First-principles data

Within CCSD(T)//PBE0-D3(BJ), the gas-phase reaction Al(CH3CH(CH2)CH3)2(EtCp) → Al(EtCp) + CH3CH(CH3)CH2CH2CH(CH3)CH3 (remark: not checked against measurements) is found to have a reaction enthalpy at 298 K of 29.5 kJ/mol.

the gas-phase ligand-exchange reaction HfCl4 + Si2H6 → HfHCl3 + SiH3SiH2Cl was studied in PBE0-D3(BJ)//ωB97X-D3(BJ) (remark: not checked against measurements), where its reaction enthalpy at 298 K equals 113.9 kJ/mol.